DFT results

GaP(110) covered by CoSi by r2SCAN with HSE06 band edges (remark: this method failed a lab check: a barrier's change between two contacts on one III–V crystal; this method failed a lab check: a barrier's change between two nitrides or other such compounds on Si or Ge) -> barrier height ΦBn 1.28 eV, barrier height ΦBp 0.95 eV